Simulation summary

BaGa12O19 (space group P63mc), temperature: 300, mass of: Ba, mass: 87.6 / Boltzmann equation in r²SCAN, with Ba's mass set to 87.6 / mean fractional linewidth ⟨Γ/ω⟩ at T = 300 K from the phonon BTE (r2SCAN, one element assigned a different mass) 2.25 % / off-diagonal share of the phonon thermal conductivity at 300 K from r2SCAN Boltzmann transport with one atomic species assigned a different mass 17.14 % / 4-phonon to total scattering rate ratio τ_4ph⁻¹/τ_tot⁻¹ for heat-carrying modes with one element's mass rescaled (phonon BTE, r2SCAN, 300 K) 5.1 % / phonon mean free path at 50% cumulative lattice thermal conductivity at 300 K (BTE, r2SCAN, one element's mass changed) 19.4 nm
Au-In-Sn compound Au4In3Sn (space group Pmm2, no. 25) / r²SCAN+rVV10 / spin polarization of the current (negative for minority spin) 0.00 % / vF (rms) 11.30 10⁵ m/s / ωp,min over all directions 5.93 eV / resistivity–mean free path product 12.4 10⁻¹⁶ Ω m² / best-axis resistivity scaling figure of merit ρ0 × λ 10.9 10⁻¹⁶ Ω m² / resistivity–mean free path product along the least favorable axis 16.4 10⁻¹⁶ Ω m²